{"formula": "anatase TiO₂(001) hydroxylated to 4.7 terminal OH groups/nm²", "case": "surface Ti atom (bonded to 5 O, and to O of the adsorbate; 1.6 Å below the adsorbate-free surface's top heavy atom; one of 2 alike) beside intact adsorbed Si(nPr)(OMe)3, θ = 0.78 nm⁻²", "xc": "r2SCAN ΔSCF on r2SCAN+rVV10 geometries", "remark": "its lab check passed, but had no case like this; the real surface's full reconstruction is left out; less sure for a transition metal in a compound", "initial-state part of the Ti 2p3/2 shift (relative to the substrate's own line) [eV]": -0.21}